When the reaction [C4H7O]* + Hf(NMe2)4 → NMe2* + [C4H7O]Hf(NMe2)3* (Hf(NMe2)4 = tetrakis(dimethylamido)hafnium) at a full inhibitor layer of butanal (bound by butanal → C4H7O* + ½ H2; 4.0 per nm²), less one molecule per cell, on clean W(110) (1.48 nm² cell, gas at 10 Pa) is calculated with transition-state theory on optB88-vdW//r²SCAN+rVV10 (remark: not checked against measurements; the product can fall back, so it assumes a further step that takes 1 s; with estimated vibrations), the log10 of the net rate per site in s⁻¹, ignoring competing reactions (150 °C) is -10.4, the log10 of the net rate per site in s⁻¹, ignoring competing reactions (250 °C) is -10.3 and the log10 of the net rate per site in s⁻¹, ignoring competing reactions (350 °C) is -11.7.
We ran HSE06 on F on O's site in θ-Al2O3 in C2/m (in its lowest form at each charge) (remark: it may have changed its form; not checked against measurements) and found that its transition level above the valence band top at -2% biaxial strain in the (001) plane (+1/-1) is 6.272 eV.
We ran scalar-relativistic ωB97M-V on an isolated pair of neutral Be and Hg atoms (lowest electronic state found, classical scattering by the repulsive part of the potential, by centre-of-mass energy) (remark: not checked against measurements) and found that its momentum-transfer cross section (at 100 eV) is 2.63 Å², its momentum-transfer cross section (at 300 eV) is 1.47 Å², its momentum-transfer cross section (at 1000 eV) is 0.671 Å² and its momentum-transfer cross section (at 3000 eV) is 0.295 Å².
When the surface reaction CH2CH(ads) + O(ads) → CH2C(ads) + OH(ads) on Mo(321) is calculated with rev-vdW-DF2, the C-H distance in the transition state (breaking bond) is 1.54 Å, the H-O distance in the transition state (forming bond) is 1.25 Å, the magnitude of the transition state's imaginary frequency (rigid slab) is 1494 cm-1, the net Bader charge on the adsorbate in the transition state is -1.98 e and the zero-point correction to the forward barrier is -0.11 eV.
When an O atom (of a hydroxyl; neighbours Ga at 2.05 Å (which has 5 O), Zn at 2.12 Å (5 O), In at 2.22 Å (5 O); H at 0.984 Å; 0.98 Å from the defect) at interstitial H (charge +1; as a hydroxyl; nearest metals Zn at 2.6 Å, Ga at 2.7 Å, Zn at 2.8 Å, Zn at 2.8 Å and In at 2.9 Å) in amorphous phase of In-Ga-Zn-O with 5:1:6 cation stoichiometry is calculated with HSE06 on r²SCAN geometries (remark: such values missed their lab check; a learned potential made the glass), the quadrupole coupling C_Q of ¹⁷O is -5.98 MHz and the field-gradient asymmetry η is 0.60.
When a 6-atom Ru cluster on bare β-Si3N4(0001) (unreacted with the surface) is calculated with HSE06+D3(BJ)//r²SCAN+rVV10 (remark: the same calculation in r2SCAN+rVV10 missed its lab check; the program warned about an electronic state; the surface is metastable, as it has a lower form), the energy of the heaped or upright form less the flat-lying form is 1.90 eV.
When the reaction Ru(EtCp)(dmpd)* → Ru(cyclo[C(CH2CH2)CHCHCHCH])(dmpd)* + H* on Ru(10-11) (dmpd: 2,4-dimethylpentadienyl) is calculated with RPBE//rev-vdW-DF2 (remark: the reactant is unbound in this method, so this means little), the activation barrier from the adsorbed reactant is 1.29 eV.
We ran r2SCAN on interstitial H in amorphous In-Zn-O with an In/Zn atomic ratio of 2/1 (168-atom sample no. 5, Fermi level at the conduction band minimum, against ½H2) (remark: a learned potential made the glass; not checked against measurements; the trap may ionise in a larger cell; includes a lasting rearrangement of the glass) and found that its formation energy at the most stable site (charge -1, as a hydroxyl beside two trapped electrons) is 0.55 eV.
We ran r²SCAN ΔSCF on r²SCAN+rVV10 geometries on an O atom (in CO; bonded to C) of reacted Mo(CO)6 (split into C5MoO5 (on Ge) and CO (on Ge)) on p(2×2) asymmetric-dimer reconstruction of clean Ge(100) (coverage 0.78 per nm²) (remark: not checked against measurements; other products may be lower) and found that its initial-state part of the O 1s shift (relative to O bonded to C in gaseous hexacarbonylmolybdenum) is 1.05 eV.
We ran binary-encounter-Bethe (BEB) theory on Hartree-Fock orbitals with an ωB97M-V threshold on gaseous TaI3 (name: tantalum triiodide) (remark: not checked against measurements; Hartree-Fock's electronic state may differ from DFT's; a ground state's spin is unsure) and found that its total electron-impact ionization cross section at 50 eV is 19.7 Å², its total electron-impact ionization cross section at 70 eV is 19.4 Å², its total electron-impact ionization cross section at 100 eV is 17.8 Å², its total electron-impact ionization cross section at 200 eV is 13.1 Å², its total electron-impact ionization cross section at 500 eV is 7.23 Å² and its total electron-impact ionization cross section at 1000 eV is 4.28 Å².
When formation of the O⁺ fragment ion from gaseous PtO(OH)⁺ by neutral loss of Pt(OH) is calculated with ωB97M-V//ωB97X-D3(BJ) (remark: not checked against measurements; unsure, as CCSD(T) disagrees; the double hybrid and the other functionals disagree), the dissociation energy at 0 K is 7.94 eV.
When cyclic CH(SiH3)CHCHCHCH adsorbed on the Si-terminated (10-11) surface of hexagonal MoSi2 is calculated with r²SCAN+rVV10//rev-vdW-DF2 (remark: the same calculation in rev-vdW-DF2 missed its lab check on binding energies), the harmonic free energy of adsorption at 10 Pa (200 °C) is 0.02 eV, the harmonic free energy of adsorption at 10 Pa (300 °C) is 0.30 eV and the harmonic free energy of adsorption at 10 Pa (400 °C) is 0.57 eV.
We ran LAK on r²SCAN geometries on an O atom (neighbours Ga at 1.85 Å (which has 4 O), Ga at 1.89 Å (4 O), In at 2.15 Å (6 O); 2.51 Å from the defect) at an O vacancy (charge +2; the missing O was bonded to 2 Ga and 1 Zn; nearest metals Zn at 1.6 Å, Ga at 2.3 Å, Ga at 2.3 Å, Ga at 2.6 Å and Ga at 3.2 Å) in InGaZnO4 in the amorphous phase (remark: such values missed their lab check; a learned potential made the glass) and found that its quadrupole coupling C_Q of ¹⁷O is 4.03 MHz and its field-gradient asymmetry η is 0.51.
When the etch step (*C)SiH3 + H(g) → *CH + SiH3(g) (H• breaking the last Si-C back bond, from the C side; once the site has reacted with 2 H2) on (0001) face of 4H-SiC with one hydrogen atom bonded to every surface silicon atom (0.98 nm² cell) is calculated with HSE06-D3(BJ)//r²SCAN+rVV10 (remark: not checked against measurements; may include the relief of strain in an etched pit; on the hexagonally stacked one of this polytype's two terraces), the reaction energy (from the separated reactants to the separated products) is -1.69 eV.
When a Si atom (in C3H9Si; bonded to 3 C, and to Si of the surface) of the adsorbed product of the step SiMe3Cl → SiMe3* + Cl* on p(2×2) asymmetric-dimer reconstruction of clean Si(100) (coverage 0.85 per nm²) is calculated with r²SCAN ΔSCF on r²SCAN+rVV10 geometries (remark: not checked against measurements; the product may have lower forms), the core-level Si 2p3/2 binding-energy shift (relative to Si bonded to 3 C and Cl in gaseous SiMe3Cl) is -2.09 eV, the initial-state part of the Si 2p3/2 shift (relative to Si bonded to 3 C and Cl in gaseous SiMe3Cl) is -0.07 eV and the final-state (screening) part of the Si 2p3/2 shift (relative to Si bonded to 3 C and Cl in gaseous SiMe3Cl) is -2.02 eV.
We ran ωB97M-V//r²SCAN+rVV10 on the etch step CHF3(g) → CF2 (near the surface, with no covalent bond to it) + F (on 1 Hf) + H (on 1 O) (CHF3 breaking its C-F bond) on clean a-HfO2 (1.19 nm² cell) (remark: not checked against measurements; one patch of a glass that a learned potential made) and found that its activation barrier (from the adsorbed state) is 0.62 eV, its transition-state energy (relative to the separated reactants) is -0.27 eV and its reverse barrier is 0.50 eV.